Simulation summary

cesium lanthanum fluoride (Cs₃LaF₆) (space group P2₁/c, no. 14); GGA-PBE; atomic volume: 26.6 A^3/atom
rhombohedral KIO3 (space group R3m); GGA-PBE; calculated direct gap Eg^dir: 2.60 eV; vs experimental value: KIO3 (P1): optical gap 4.02 eV (single crystal, 298 K, optical absorption edge)
Ba2NiTaO6 (space group Fm-3m); r²SCAN+U; enthalpy of formation: -2.76 eV per atom
SbAsO₃ (space group P2₁/c, no. 14); r²SCAN+D3; mass density: 4.76 g/cc; formation energy with respect to competing phases: 40 meV per atom